Computed values

formula  space group  theory  remark  highest Γ-point phonon frequency [cm-1]
Sr2LiO2I  No. 166  SevenNet-l3i5 (machine-learned potential)  without LO-TO splitting  828